1. β-Ti2Se, at a temperature of 600 K: DFT-r2SCAN (remark: metallic, and in good metals electrons carry most of the heat; the lattice part leaves out scattering by electrons, so may be too high) phononic part of the thermal conductivity 4.0 W/(m·K), lattice thermal conductivity without isotope scattering 4.1 W/(m·K), lattice contribution to the thermal conductivity with 100 nm grains 3.2 W/(m·K), thermal diffusivity due to phonons 1.6 mm²/s, C_V 2.49 MJ/(m³ K), heat-capacity-weighted phonon–phonon linewidth in per cent of frequency 1.0
2. Ba2AgScO4 (P4/mmm, #123), at a temperature of 300 K: DFT-r2SCAN a-axis phonon thermal conductivity κ_ph 3.8 W/(m·K), lattice thermal conductivity along the b axis 3.8 W/(m·K), lattice thermal conductivity along [001] 2.5 W/(m·K)
3. α-HfNBr, at a temperature of 600 K: r²SCAN+rVV10 phononic part of the thermal conductivity 4.3 W/(m·K), lattice thermal conductivity without isotope scattering 4.3 W/(m·K), lattice contribution to the thermal conductivity with 100 nm grains 3.4 W/(m·K), thermal diffusivity due to phonons 2.3 mm²/s, C_V 1.86 MJ/(m³ K), heat-capacity-weighted phonon–phonon linewidth in per cent of frequency 3.8
4. Mn3Sn2 (Pnma, #62), at a temperature of 600 K: DFT-r2SCAN (remark: metallic, and in good metals electrons carry most of the heat; by PBEsol, their part is 5.6 W/(m K) at 300 K; the lattice part leaves out scattering by electrons, so may be too high) a-axis phonon thermal conductivity κ_ph 1.1 W/(m·K), lattice thermal conductivity along the b axis 1.1 W/(m·K), lattice thermal conductivity along [001] 1.1 W/(m·K)
5. NiB4O7 (Cmcm), at 600 K: r²SCAN+U a-axis phonon thermal conductivity κ_ph 14 W/(m·K), lattice thermal conductivity along the b axis 15 W/(m·K), lattice thermal conductivity along [001] 16 W/(m·K)
6. WO2F (C2/c, #15), at a temperature of 300 K: r²SCAN+U phononic part of the thermal conductivity 12 W/(m·K), lattice thermal conductivity without isotope scattering 12 W/(m·K), lattice contribution to the thermal conductivity with 100 nm grains 10 W/(m·K), thermal diffusivity due to phonons 5.5 mm²/s, C_V 2.18 MJ/(m³ K), heat-capacity-weighted phonon–phonon linewidth in per cent of frequency 2.3
7. tetragonal PbVO3, at a temperature of 300 K: r²SCAN+U a-axis phonon thermal conductivity κ_ph 13 W/(m·K), lattice thermal conductivity along the b axis 13 W/(m·K), lattice thermal conductivity along [001] 7.8 W/(m·K)
8. ScP5 (P21/m, #11), at a temperature of 300 K: DFT-r2SCAN a-axis phonon thermal conductivity κ_ph 8.2 W/(m·K), lattice thermal conductivity along the b axis 11 W/(m·K), lattice thermal conductivity along [001] 11 W/(m·K)
9. RhPS4 (P-1, #2), at a temperature of 300 K: r²SCAN+rVV10 phononic part of the thermal conductivity 8.5 W/(m·K), lattice thermal conductivity without isotope scattering 8.5 W/(m·K), lattice contribution to the thermal conductivity with 100 nm grains 5.3 W/(m·K), thermal diffusivity due to phonons 5.2 mm²/s, C_V 1.63 MJ/(m³ K), heat-capacity-weighted phonon–phonon linewidth in per cent of frequency 0.97
10. PuBr3-type NdBr3, at a temperature of 300 K: r²SCAN+rVV10 a-axis phonon thermal conductivity κ_ph 3.1 W/(m·K), lattice thermal conductivity along the b axis 0.67 W/(m·K), lattice thermal conductivity along [001] 2.4 W/(m·K)
11. Mg4NiO5 (C2/m, #12), at a temperature of 600 K: r²SCAN+U phononic part of the thermal conductivity 12 W/(m·K), lattice thermal conductivity without isotope scattering 12 W/(m·K), lattice contribution to the thermal conductivity with 100 nm grains 8.1 W/(m·K), thermal diffusivity due to phonons 2.8 mm²/s, C_V 4.15 MJ/(m³ K), heat-capacity-weighted phonon–phonon linewidth in per cent of frequency 2.2
12. ScTe (P63/mmc, #194), at a temperature of 600 K: DFT-r2SCAN (remark: metallic, and in good metals electrons carry most of the heat; by r2SCAN, their part is 9 W/(m K) at 300 K; the lattice part leaves out scattering by electrons, so may be too high) a-axis phonon thermal conductivity κ_ph 2.1 W/(m·K), lattice thermal conductivity along the b axis 2.1 W/(m·K), lattice thermal conductivity along [001] 3.2 W/(m·K)
13. ZnO (P63mc, #186), at a temperature of 300 K: DFT-r2SCAN a-axis phonon thermal conductivity κ_ph 36 W/(m·K), lattice thermal conductivity along the b axis 36 W/(m·K), lattice thermal conductivity along [001] 32 W/(m·K) [experimental value: ZnO (wurtzite, P63mc): thermal conductivity 60 W/(m K) (in the basal plane), thermal conductivity 69 W/(m K) (along c)]
14. YAgHfS4 (Imma, #74), at a temperature of 300 K: DFT-r2SCAN phononic part of the thermal conductivity 1.9 W/(m·K), lattice thermal conductivity without isotope scattering 1.9 W/(m·K), lattice contribution to the thermal conductivity with 100 nm grains 1.3 W/(m·K), thermal diffusivity due to phonons 1.2 mm²/s, C_V 1.63 MJ/(m³ K), heat-capacity-weighted phonon–phonon linewidth in per cent of frequency 2.9
15. Ag2ZnSiS4 (Pmn21), at 300 K: DFT-r2SCAN phononic part of the thermal conductivity 0.99 W/(m·K), lattice thermal conductivity without isotope scattering 1.0 W/(m·K), lattice contribution to the thermal conductivity with 100 nm grains 0.72 W/(m·K), thermal diffusivity due to phonons 0.56 mm²/s, C_V 1.77 MJ/(m³ K), heat-capacity-weighted phonon–phonon linewidth in per cent of frequency 4.2
16. CrMoSe4 (P-6m2, #187), at a temperature of 600 K: r²SCAN+rVV10 (remark: metallic, and in good metals electrons carry most of the heat; the lattice part leaves out scattering by electrons, so may be too high) phononic part of the thermal conductivity 13 W/(m·K), lattice thermal conductivity without isotope scattering 13 W/(m·K), lattice contribution to the thermal conductivity with 100 nm grains 8.2 W/(m·K), thermal diffusivity due to phonons 6.4 mm²/s, C_V 1.97 MJ/(m³ K), heat-capacity-weighted phonon–phonon linewidth in per cent of frequency 1.2